With r2SCAN+rVV10, we obtain for Fr2CoMnS4 in Fddd, #70 a 3d orbital population per Co atom (occupied states) of 7.3, a centroid of the occupied Co 3d PDOS (E_VBM = 0) of -3.86 eV, a 3d orbital population per Mn atom (occupied states) of 5.4, a centroid of the occupied Mn 3d PDOS (E_VBM = 0) of -3.11 eV, a 3p orbital population per S atom (occupied states) of 4.9 and a centroid of the occupied S 3p PDOS (E_VBM = 0) of -3.00 eV.

With r2SCAN+U+rVV10, we obtain for NaCuNpCl6 in P-31c an opposite-spin valence band edge below the VBM of 0.11 eV and a fully spin-polarised energy range at the bottom of the conduction band of 0.50 eV.

With DFT (r2SCAN), we obtain for La2RhCuAs2O2 in P-4m2 a width of the energy range where the principal components of Re ε differ in sign of 1.20 eV and a mean imaginary dielectric constant ε₂ due to interband transitions at wavelengths of 800 to 2500 nm of 4.7.

Calculations on Co2Ni5Rh in Pbam with DFT (r2SCAN) yield a ρλ along the worst axis of 11.8 ×10⁻¹⁶ Ω m² and a spin polarisation of the current of 66 %.

With r2SCAN+rVV10, we obtain for KCdSbSe3 in P2_1/m, #11 an average Bader volume per K atom of 21.7 Å³, an average Bader volume per Cd atom of 20.3 Å³, an average Bader volume per Sb atom of 23.4 Å³ and an average Bader volume per Se atom of 36.5 Å³.

With DFT (r2SCAN), we obtain for NbVAl2 in I4/mmm an imaginary part of the interband dielectric function at 0.5 eV of 79, an imaginary part of the interband dielectric function at 0.75 eV of 61, an imaginary part of the interband dielectric function at 1 eV of 46, an imaginary part of the interband dielectric function at 1.25 eV of 36, an imaginary part of the interband dielectric function at 1.5 eV of 29 and an imaginary part of the interband dielectric function at 2 eV of 16.

With DFT (r2SCAN), we obtain for hexagonal DyH3 a stiffness coefficient c11 of 198 GPa, a stiffness coefficient c12 of 56.2 GPa, a stiffness coefficient c13 of 20.0 GPa, a stiffness coefficient c33 of 182 GPa, a stiffness coefficient c44 of 40.9 GPa and a stiffness coefficient c14 of -1.5 GPa.

Calculations on SrPd4BiAs2 in P4/mmm, #123 with DFT (r2SCAN) yield a heat of formation of -0.57 eV/atom.